gas-phase ion-pair formation e⁻ + Se(NMe2) → Se⁻ + NMe2⁺ + e⁻; PBE0-D3(BJ)//ωB97X-D3(BJ) (remark: not checked against measurements; a ground state's spin is unsure; the ion is taken intact, though it has a lower isomer); thermochemical threshold energy at 0 K 9.20 eV
gas-phase ion-pair formation e⁻ + c-C4H2F4 → C4HF4⁺ (SMILES FC1(F)[C]=CC1(F)F) (rearranged) + H⁻ + e⁻, parent molecule: 3,3,4,4-tetrafluorocyclobutene; B2GP-PLYP-D3(BJ)//ωB97X-D3(BJ) (remark: not checked against measurements); thermochemical threshold energy at 0 K 11.99 eV
the gas-phase dissociative ionization e⁻ + InMeCl → InCl + CH3⁺ + 2 e⁻; ωB97M-V//ωB97X-D3(BJ) (remark: not checked against measurements); thermochemical threshold energy at 0 K 10.34 eV
gas-phase electron-impact dissociative ionization SiFClI + e⁻ → F⁺ + SiClI + 2e⁻; B2GP-PLYP-D3(BJ)//ωB97X-D3(BJ) (remark: not checked against measurements); thermochemical threshold energy at 0 K 22.06 eV
gas-phase dissociative electron attachment e⁻ + ZrCl(OEt) → Zr(OEt) + Cl⁻; B2GP-PLYP-D3(BJ)//ωB97X-D3(BJ) (remark: not checked against measurements; a ground state's spin is unsure; spin-contaminated); thermochemical threshold energy at 0 K 1.68 eV
gas-phase electron-impact dissociative ionization InCl(OH)₂ + e⁻ → Cl⁺ + In(OH)₂ + 2e⁻; r2SCAN-D4//ωB97X-D3(BJ) (remark: not checked against measurements); thermochemical threshold energy at 0 K 16.70 eV
gas-phase dissociative ionization e⁻ + SiEt3 → SiEt2 + C2H5⁺ + 2 e⁻; r2SCAN-D4//ωB97X-D3(BJ) (remark: not checked against measurements); thermochemical threshold energy at 0 K 10.87 eV
gas-phase DEA reaction BH(PH₃) + e⁻ → B(PH₃) + H⁻; ωB97M-V//ωB97X-D3(BJ) (remark: not checked against measurements; a ground state's spin is unsure); thermochemical threshold energy at 0 K 3.12 eV
the gas-phase dissociative electron attachment e⁻ + Ru(allyl)(CO)2 → Ru(CO)2 + allyl⁻; PBE0-D3(BJ)//ωB97X-D3(BJ) (remark: not checked against measurements); thermochemical threshold energy at 0 K 2.74 eV
gas-phase DEA reaction GeH₂Br₂ + e⁻ → GeH₂Br + Br⁻; PBE0-D3(BJ)//ωB97X-D3(BJ) (remark: not checked against measurements); thermochemical threshold energy at 0 K 0.16 eV
gas-phase DEA reaction GeFBr + e⁻ → GeBr + F⁻; PBE0-D3(BJ)//ωB97X-D3(BJ) (remark: not checked against measurements); thermochemical threshold energy at 0 K 2.02 eV
the gas-phase dissociative ionization e⁻ + Si(NH2)3 → Si(NH2)2 + NH2⁺ + 2 e⁻; ωB97M-V//ωB97X-D3(BJ) (remark: not checked against measurements); thermochemical threshold energy at 0 K 13.38 eV